We ran r2SCAN+D4 on TeO3 (space group R-3c) and found that its calculated smallest valence-to-conduction band gap at the same k-point is 1.965 eV.